First-principles data

compound	theory	shortest distance across [Å]	interface dipole [eV]
tetragonal titanium trialuminide (101)/hexagonal cadmium selenide (11-20)	r²SCAN+rVV10	2.37	-0.0424
P63/mmc C(0001) on Cmce P(010)	r²SCAN+rVV10	3.51	-0.187
face-centered cubic gold(110)/β-ZrMo2O8(001), coincidence cell 2	r²SCAN+rVV10	2.41	-0.125
P4/mmm MnAl(001) on Fm-3m Na2O(111)	r²SCAN+rVV10	3.09	1.38
α-W(100)/pyrochlore gadolinium titanate (100)	r²SCAN+rVV10	1.89	-0.739
Pnnm NiSb2(110) on Cmc21 BaMgF4(010)	r²SCAN+rVV10	2.83	0.192
Fm-3m HfN(100) on F-43m NbRuSb(100)	r²SCAN+rVV10	2.10	-1.54
cubic MgAg(100)/trigonal SrGeTeO6(11-22)	r²SCAN+rVV10	1.90	-0.289
P6/mmm YSi2(10-11) on R-3m NaRhO2(0001)	r²SCAN+rVV10	2.86	2.20
hexagonal niobium diselenide (0001)/orthorhombic strontium zinc oxide (001)	r²SCAN+rVV10	2.93	0.585
cubic calcium(110)/cubic osmium monosilicide (110)	r²SCAN+rVV10	2.81	-2.46
Im-3m Ta(110) on I41/a CaWO4(001), fit 2	r²SCAN+rVV10	1.98	1.09